Calculated properties

H in Rh (c_Ti = 1000 ppm, T = 145 °C) was studied in our DFT code (LDA), where its migration barrier equals 0.557 eV, its trap binding energy equals 0.0336 eV, its log₁₀ of the apparent diffusion constant in m²·s⁻¹ equals -13.05 and its log10 of the permeability in mol m⁻¹ s⁻¹ Pa^(−1/2) equals -12.90. hydrogen dissolved in W alloyed with 200 ppm Hf at 280 °C under +0.8 GPa was studied in VASP (PBEsol) (remark: positive pressure is hydrostatic tension), where its migration barrier equals 0.150 eV and its log₁₀ of the apparent diffusion constant in m²·s⁻¹ equals -8.446. H in Al containing 1000 ppm of vacancies at 150 °C was studied in our DFT code (LDA), where its migration barrier equals 0.164 eV, its trap binding energy equals 0.338 eV, its log₁₀ of the apparent diffusion constant in m²·s⁻¹ equals -10.11 and its log10 KS,eff (KS,eff in mol m⁻³ Pa^−½) equals -4.67. H in W (c_Os = 20 ppm, T = 280 °C) was studied in DFT (PBE), where its migration barrier equals 0.159 eV and its trap binding energy equals 0.0740 eV.